Task: estimate the r²SCAN result for Ce₂PtP₂O (space group #12).
Answer: D(E_F) with spin-orbit interaction 1.00 per eV per atom